Within rev-vdW-DF2, Ti3Se4Te2 in #187 is found to have an E_form of -0.9 eV per atom.